Calculated properties

DFT (PBE) predicts that the (11-20) surface of AgBiAsI in P3m1 (8.5 Å film) has an ionization potential (IP) of 5.2 eV.